| Crystal | Case | Functional | Remark | log10(r_net / s⁻¹) per site at 150 °C, competing reactions neglected | log10(r_net / s⁻¹) per site at 250 °C, competing reactions neglected | log10(r_net / s⁻¹) per site at 350 °C, competing reactions neglected |
|---|---|---|---|---|---|---|
| methylated a-SiO2 representing SiOCH, with surface densities of 2.8 nm⁻² for Si-CH3 and 1.4 nm⁻² for OH | reaction O-H* + Ru(dmbd)(CO)3 → O-Ru(CO)3(dmbd·H)* (Ru(dmbd)(CO)3 = tricarbonyl(2,3-dimethylbutadiene)ruthenium) at a full inhibitor layer of bis(dimethylamino)dimethylsilane (bound by SiMe2(NMe2)2 + H* → SiC4H12N* + C2H7N; 0.7 per nm²), surface cell area 1.45 nm², p = 10 Pa | transition-state theory on optB88-vdW//r²SCAN+rVV10 | not checked against measurements; one patch of a glass that a learned potential made; the product can fall back, so it assumes a further step that takes 1 s; the slab may have a lower form; with estimated vibrations | -35.9 | -32.0 | -29.3 |